transition state for gas-phase ligand exchange between BBr₃ and AlCl₃ to give BBr₂Cl and AlBrCl₂, step 2 of the 2-step path with 2S+1 = 1 / ωB97X-D3(BJ) / Al-Br internuclear distance for the bond formed in going from reactants to products 2.29 angstrom / Mayer bond order of the Al–Br bond formed in the reaction 0.99
V3Zn2N [P4132], r2SCAN structure / HSE06 + Boltzmann transport with a constant relaxation time (remark: the same calculation in r2SCAN missed its lab check on Hall coefficients for a constant mean free path; this method found a gap on its coarse mesh, which may be false) / ordinary low-field Hall coefficient RH at 295 K (negative for electrons) -30.6 ×10⁻¹⁰ m³/C
hydroxylated (101) face of α-cristobalite SiO₂ with 4.9 OH nm⁻² present as single silanols, band of the O-H stretch of weakly hydrogen-bonded OH bonded to Si (2 modes per cell) at the reacting site before the step O-H* + HfCp(NMe2)3 → O-Hf(C5H5)(NMe2)2* + HNMe2, A_cell = 1.6 nm² / rev-vdW-DF2 / mean bond length ⟨r⟩ of the stretching bonds 0.981 angstrom
gas-phase dissociation MoPhCl5 → MoPhCl4 + Cl / r2SCAN-D4//ωB97X-D3(BJ) (remark: not checked against measurements) / bond dissociation energy (BDE) at 0 K 1.44 eV
OH-terminated amorphous TiO₂ (4.1 OH nm⁻²), reaction O-H* + Ru(cymene)(chd) → O-Ru(cymene)(chd·H)* (Ru(cymene)(chd) = (1,3-cyclohexadiene)(p-cymene)ruthenium), supercell area 1.46 nm², p_gas = 10 Pa / transition-state theory on optB88-vdW//r2SCAN+rVV10 (remark: r2SCAN+rVV10 missed its lab check on sticking probabilities; a lower path may exist; one patch of a glass that a learned potential made; the product can fall back, so it assumes a further step that takes 1 s) / log10 of the net turnover frequency in s⁻¹ at 150 °C, neglecting competing reactions 3.8 / log10 of the net turnover frequency in s⁻¹ at 250 °C, neglecting competing reactions 2.2 / log10 of the net turnover frequency in s⁻¹ at 350 °C, neglecting competing reactions -0.7 / log10 of the net turnover frequency in s⁻¹ at 450 °C, neglecting competing reactions -2.8
the gas-phase dissociative electron attachment e⁻ + MoMeF3 → MoMeF2 + F⁻ / CCSD(T)//ωB97X-D3(BJ) (remark: not checked against measurements) / Eth (thermochemical, 0 K) 1.71 eV
gas-phase reaction Ru(allyl)2(cod) + NH3 → Ru(allyl)(NH2)(cod) + propene, cod: 1,5-cyclooctadiene / transition-state theory on ωB97M-V//PBE0-D3(BJ) (remark: not checked against measurements; the barrier from the reactants' complex may be much higher) / base-10 logarithm of the per-molecule reaction rate in s⁻¹ at 200 °C and p(co-reactant) = 100 Pa -14.2 / base-10 logarithm of the per-molecule reaction rate in s⁻¹ at 300 °C and p(co-reactant) = 100 Pa -11.2 / base-10 logarithm of the per-molecule reaction rate in s⁻¹ at 400 °C and p(co-reactant) = 100 Pa -9.0
(NH₂ + H)/GaN(10-10) (one Ga-NH₂ bond per top Ga, one N-H bond per top N) / r2SCAN ΔSCF on r2SCAN+rVV10 geometries (remark: its lab check passed, but had no case like this) / nitrogen 1s ionisation energy (interior line, approx. 6 Å below the surface, relative to vacuum, calibrated against a single measured line) 401.07 eV
free pair of neutral scandium and chromium atoms, unrestricted formalism, lowest electronic state obtained / scalar-relativistic MP2 (remark: unlike r2SCAN's) / number of excess majority-spin electrons at a distance of 1.4 Å 1 / number of excess majority-spin electrons at a distance of 1.8 Å 1
the reaction Al(N(CH3)2)Cl* → AlCl* + N(CH3)2* on Al/Ir-terminated IrAl(110) / RPBE//rev-vdW-DF2 / intrinsic activation energy of the surface step, from the adsorbed reactant 0.94 eV
OH-terminated amorphous Ta₂O₅ (4.7 OH nm⁻²), reaction [C2H3O2]* + Ru(tmm)(CO)3 → [C2H3O2]Ru(tmm)(CO)2* + CO (Ru(tmm)(CO)3 = tricarbonyl(trimethylenemethane)ruthenium) at a full inhibitor layer of acetic acid (bound by AcOH + OH* → C2H3O2* + H2O; 3.9 per nm²), less one molecule per cell,, slab cell with a surface area of 1.27 nm² / HSE06-D3(BJ)//r2SCAN+rVV10 (remark: not checked against measurements; one patch of a glass that a learned potential made; the slab has a lower form) / ΔE_rxn (separated reactants → adsorbed products) 0.11 eV / reaction energy including product desorption, relative to the separated reactants 0.37 eV
4H-SiC(0001), with one H on each top Si atom, MoO2Cl2 adsorbed, 0.98 nm² cell / ωB97M-V//r2SCAN+rVV10 (remark: not checked against measurements; on the hexagonally stacked one of this polytype's two terraces) / energy change on adsorption of the intact molecule (negative if bound) -0.36 eV
Si₄₀C₄₄H₆₀ model of a-SiC:H at 42 at% H, reaction Si-H + H2 → Si-H + H2 of one molecule with one Si-H bond, for one reaction site picked to give a low-energy product, where H bonded to 1 Si is displaced from Si bonded to 1 H and 3 C, breaking a 1.5 Å bond / r2SCAN+rVV10 (remark: the glass is a bond-switching model; other bonds change too) / ΔE_ZPE at the TS (vs. free gas + empty glass) 0.09 eV
InGaZnO₄ (amorphous, bare surface), reaction H2 → H* + H* (dissociative adsorption), lateral cell size 1.16 nm² / r2SCAN+rVV10 (remark: a product with both H on O may be much lower; one patch of a glass that a learned potential made) / zero-point correction to the reaction energy (from the separated reactants to the product) 0.18 eV
a shorted capacitor of wurtzite AlN (0001) between MoO2-ended SrMoO3(001) electrodes, 8 cation planes thick, cubic perovskite SrMoO3 strained to fit the film, single domain, planes counted from the interface that the polarization points away from / r2SCAN+rVV10 (remark: not checked against measurements; an electrode reconstructed; an interface reacted) / Bader charge averaged over the cations in cation plane 1 2.39 e / Bader charge averaged over the cations in cation plane 2 2.40 e / Bader charge averaged over the cations in cation plane 3 2.40 e / Bader charge averaged over the cations in cation plane 4 2.40 e / Bader charge averaged over the cations in cation plane 5 2.40 e / Bader charge averaged over the cations in cation plane 6 2.40 e
the gas-phase reaction [LaMe3]2 → 2 LaMe3 / a collision-limit estimate on ωB97M(2)//PBE0-D3(BJ) (remark: not checked against measurements) / upper limit of log10 k∞ (k∞ in s⁻¹) at 200 °C -6.9 / upper limit of log10 k∞ (k∞ in s⁻¹) at 300 °C -2.4 / upper limit of log10 k∞ (k∞ in s⁻¹) at 400 °C 0.7
InSb [F-43m], antiphase domain boundary on (110), with in-plane displacement from the ideal configuration, normal strain ε⊥ = −3%, including work against constant σ⊥, fault repeat distance 30 Å / TASK on r2SCAN geometries (remark: not checked against measurements) / theoretical decrease in band gap 0.219 eV / valence-band offset relative to the perfect crystal (positive when the edge is higher) 0.215 eV / conduction band offset relative to the perfect crystal (positive upward) -0.004 eV
Al(CH₃)₂Cl(ads) on NiAl(110) with Al/Ni termination / optB88-vdW//rev-vdW-DF2 (remark: the same calculation in rev-vdW-DF2 missed its lab check) / surface binding energy of the adsorbate, Eb (negative if bound) -1.21 eV / formation energy relative to Al(s), CH₄(g), HCl(g) and H₂(g) -1.28 eV
O2 adsorbed on Si-terminated MnP-type RhSi(011) (axes b < a < c) / detailed balance with unit sticking on rev-vdW-DF2 (remark: this method missed its lab check on binding energies) / log10 of the rate constant for desorption in s⁻¹ at 200 °C -6.7 / log10 of the rate constant for desorption in s⁻¹ at 300 °C -2.7 / log10 of the rate constant for desorption in s⁻¹ at 400 °C 0.1
(111) face of bare copper, ordered monolayer of the phosphonic acid C4H11O3P (R-PO(OH)2 → RPO3* + H2, R = butyl), 2-molecule cell, 5.21 molecules/nm² / rev-vdW-DF2 (remark: this kind of calculation missed its lab check; such tilts were far too large; includes a rearrangement of the surface; without spin, though the layer may be magnetic) / tail tilt ⟨θ⟩ from the surface normal 23.5 °
alpha-Ti, substitutional manganese atom (MnTi) / RPBE / site-projected magnetic moment at the solute, μ_solute 3.2 Bohr magnetons / change in total magnetic moment due to the defect 3.7 Bohr magnetons
the reaction CHCOH* → CCOH* + H* on Ru(0001) / r2SCAN+rVV10//rev-vdW-DF2 (remark: not checked against measurements) / ΔrE for separately adsorbed species -0.06 eV
acetylacetone (enol) adsorbed on Si0.5Ge0.5(100)-(2×1), with one H on each dimer atom, coverage 0.82 per nm², reacted: C5H9O2 (with H from the surface, on Si), 1 O-H bond opened and 1 O-H bond formed / HSE06-D3//r2SCAN+rVV10 (remark: not checked against measurements; one random arrangement of the alloy; other products may be lower) / ΔE_ads, reactive, from the gas phase (exothermic < 0) -1.33 eV
gas-phase reaction SnMe3(NEt2) → SnMe2(NEt2) + Me / ωB97M(2)//PBE0-D3(BJ) / bond-breaking enthalpy at 298 K 285.3 kJ mol⁻¹
reaction Pt(MeCp)(CH3)2* → Pt(CH3)2* + (MeCp)* on Si-terminated PtSi(011) (axes b < a < c) / r2SCAN+rVV10//rev-vdW-DF2 (remark: this method puts whole depositions too far uphill; a pose with a barely broken bond is lower) / ΔrE for separately adsorbed species -0.74 eV
reaction of HF with Si(OSiH₃)(OH)F–OSiH₃ (model compound for SiO₂) that cleaves the Si–O linkage in aqueous solution, 3 additional explicit water molecules, 1 M etchant, associative mechanism / PBE0-D3(BJ)/SMD//B3LYP-D4 (remark: this method missed its lab check) / G(reactant complex) − G(separated reactants) at 25 °C 18.2 kJ mol⁻¹ / Gibbs activation energy ΔG‡ of TS1 measured from the separate reactants (2 H transfers with formation of the Si-F bond, 25 °C) 48.2 kJ mol⁻¹ / G(first intermediate, adduct) − G(separated reactants) at 25 °C 27.5 kJ mol⁻¹ / G(TS2) − G(separated reactants) for H transfer at 25 °C 37.3 kJ mol⁻¹ / Gibbs free energy of the second intermediate (adduct) relative to the separated reactants at 25 °C 39.5 kJ mol⁻¹ / free energy at 25 °C of the third activated complex (cleavage of the Si-O bond) with the separated reactants taken as zero 48.7 kJ mol⁻¹
O-adatom defect on free-standing monolayer PdSe₂ in the pentagonal phase / hybrid DFT (HSE06) (remark: such sites, shapes and spins missed their lab check) / vertical distance of O above the outermost atomic plane, charge 0 0.87 angstrom / net Bader charge of O in the 0 charge state -1.03 e / overall spin moment when the charge is -1 1 Bohr magnetons / minimum O–Se distance for defect charge -1 1.64 angstrom / vertical distance of O above the outermost atomic plane, charge -1 1.48 angstrom / net Bader charge of O in the -1 charge state -1.02 e
L12 ZrIr3 [Pm-3m] / RPBE (remark: not checked against measurements) / areal ballistic conductance for transport normal to the (001) plane 0.925 ×10¹⁵ S/m² / areal ballistic conductance for transport normal to the (110) plane 0.897 ×10¹⁵ S/m² / areal ballistic conductance for transport normal to the (111) plane 0.904 ×10¹⁵ S/m² / ⟨G/A⟩ in the ballistic limit, averaged over all plane normals 0.910 ×10¹⁵ S/m²
non-crystalline Ga-Zn oxide of metal composition Ga:Zn = 2:1, O atom (bonded to 2 Ga and 2 Zn; 2.58 Å from the defect) at an O vacancy holding one H (charge -1; as H on metal; the missing O was bonded to 3 Ga; nearest metals Ga at 1.8 Å, Ga at 2.4 Å, Ga at 2.5 Å, Ga at 2.6 Å and Zn at 3.0 Å) / LAK on r2SCAN geometries (remark: such values missed their lab check; a learned potential made the glass; metals trap two of the electrons, and in HSE06 such forms are almost never as stable as charge +1) / nuclear quadrupole coupling constant C_Q of ¹⁷O 2.42 MHz
Al3Zr [I4/mmm], interstitial F, D023 structure / DFT (r2SCAN) / relaxation volume in a 200-site supercell 13.2 Å³ / nearest defect atom–Al distance 1.84 angstrom / QTAIM charge of the F defect atom -1.08 e
dissociation of Ni(CO)₄* into Ni(CO)₃* and CO* on the Ni/Si-terminated NiSi(111) surface precovered with 2.6 Si atoms per nm², lateral cell area: 1.16 nm² / harmonic transition-state theory on r2SCAN+rVV10//rev-vdW-DF2 (remark: the same calculation in rev-vdW-DF2 missed its lab check on clean surfaces' barriers; only an estimate, as no saddle converged; may be too fast, as any rise to the separated fragments isn't counted) / log10 of the forward rate constant in s⁻¹ at 200 °C 5.1 / log10 of the forward rate constant in s⁻¹ at 300 °C 6.2 / log10 of the forward rate constant in s⁻¹ at 400 °C 7.1 / log10 of the reaction probability per gas-surface collision at 300 °C -6.2
hydroxylated monoclinic ZrO2(-111), with 4.5 bridging OH per nm², reaction O-H* + MoO2Cl2 → O-MoO2Cl* + HCl at a full inhibitor layer of acetic acid (bound by AcOH + OH* → C2H3O2* + H2O; 4.5 per nm²), less one molecule per cell,, 1.33 nm² cell, gas at 10 Pa / transition-state theory on HSE06-D3(BJ)//r2SCAN+rVV10 (remark: not checked against measurements; with estimated vibrations) / log10 of the net turnover frequency in s⁻¹ at 250 °C, neglecting competing reactions 1.4 / log10 of the net turnover frequency in s⁻¹ at 400 °C, neglecting competing reactions 3.8 / log10 of the net turnover frequency in s⁻¹ at 550 °C, neglecting competing reactions 3.8